First-principles data

## Ba2FeNbO6 (space group Amm2), magnetic moments reversed on every other (001) plane
PBEsol results
net magnetic moment μ: 0.00 μB per atom

## L12 MnNi3 (space group Pm-3m)
r²SCAN results
net magnetic moment μ: 1.37 μB per atom
experimental value: saturation moment per atom 1.1 μB (Cu3Au type, 0 K, ordered)

## Cr5BSi3 (space group P63/mcm)
PBE results
net magnetic moment μ: 0.37 μB per atom

## T-phase BiFeO3, (001) biaxial strain, ε = +0.8%
LDA+U results
net magnetic moment μ: 0.00 μB per atom
experimental value: BiFeO3 (perovskite): saturation moment per atom 0.01 μB (in a saturating field, 5 K, weak ferromagnetism of canted antiferromagnet, epitaxial film, SQUID magnetometry)

## YMnNi2Pb2 (space group Amm2)
PBE results
net magnetic moment μ: 0.22 μB per atom

## YBaCuFeO5 (space group P4mm)
LDA results
net magnetic moment μ: 0.50 μB per atom

## Mn4GaAlB4 (space group Cmmm)
PBEsol results
net magnetic moment μ: 0.15 μB per atom

## ErNbO4 (space group I-4m2), (001) biaxial strain, ε = +2%
PBEsol+U results
net magnetic moment μ: 0.50 μB per atom

## VSTe (space group P-3m1)
PBE results
net magnetic moment μ: 0.20 μB per atom

## Na2MnZnSb2 (space group P-4m2), (001)-plane biaxial strain: +3%, cell clamped out of plane
PBE results
net magnetic moment μ: 0.00 μB per atom

## Ni2MnGa (space group Fm-3m)
r²SCAN results
net magnetic moment μ: 1.19 μB per atom
experimental value: saturation moment per atom 1 μB (bulk samples)

## Fe2IrAl (space group P4/mmm)
r²SCAN results
net magnetic moment μ: 1.20 μB per atom